Computed values

Calculations on Co₅Pd intermetallic [P3̄m1] with LDA (VWN) yield a magnetic moment of 1.41 μB per atom.

With HSE06+D3(BJ), we obtain for C10H4P2S2 [P21/c] an electron effective mass of 1.05 electron masses.

With GGA-PBEsol, we obtain for Ba₂SrLu₄O₉ (barium strontium lutetium oxide) [R32] (under an applied pressure of 20 GPa) a hole mass (harmonic mean over directions) of 1.018 m_e.

With MACE-MPA-0 (machine-learned potential), we obtain for Ga₃Al₃N₄As₂ [P3m1] (remark: without LO-TO splitting) a highest zone-center phonon of 652 cm⁻¹.

With r²SCAN, we obtain for Nb₂VC (niobium vanadium carbide) [P6₃/mmc] a formation energy of -0.27 eV per atom.

With PET-MAD-S 1.6+D3(BJ) (machine-learned potential), we obtain for SrMg₃PbN₄ (strontium magnesium lead nitride) [P1] (P1-ordered, unlike-pair fraction 46%) an elastic Debye temperature of 418.2 K.

Calculations on Sc₄SbTe₃ [Pmm2] with MACE-MPA-0 (machine-learned potential) yield a formation energy of -1.14 eV per atom.

Calculations on BaGa₄O₇ (barium gallium oxide) [Pmn2₁] (biaxially strained by +1% in the (001) plane) with PBEsol+D3 yield a theoretical smallest direct gap of 2.898 eV.